Nb2PtAl3 [R-3m] by hybrid DFT (HSE06) => lowest Γ-point phonon frequency excluding acoustic modes (imaginary reported as negative) 97.85 1/cm
cubic Laves phase PuRh2 by DFT-PBEsol => lowest Γ-point phonon frequency excluding acoustic modes (imaginary reported as negative) 56.57 1/cm